- Co1 Cu1 (100) [C2/m, #12], 8.2 Å slab: PBE work function 4.86 eV
- Pt1 Y1 Zn1 (110) [I4mm, #107], 7.5 Å slab: PBEsol mean distance to the nearest neighbour 2.721 Å, distance between the film's outermost nuclei 5.254 Å, shortest distance between two atoms 2.565 Å
- Fe1 Ru1 V2 (110) [P4/mmm, #123], 4.1 Å slab: PBEsol (remark: doubtful) work function 4.65 eV
- smithsonite (ZnCO3) [R-3c, #167]: PBEsol density 4.455 g/cm³, mean distance to the nearest neighbour 1.456 Å, lattice constant a 4.665 Å, lattice constant c 14.88 Å, mean distance from Zn to its 6 nearest neighbours 2.105 Å [experiment: density = 4.4 g/cm³ (hexagonal, 293 K), a = 4.653, c = 15.025 Å (calcite type (smithsonite), 299 K, X-ray diffraction)]